Computed values

* B2PSb [No. 122]: vdW-DF2 formation energy per atom 0.10 eV/atom
* InPtLi2 [No. 216]: WC electronic density of states near the Fermi level (within about 0.2 eV) 0.357 states/eV per atom, mean carrier speed at the Fermi energy 8.702 10⁵ m/s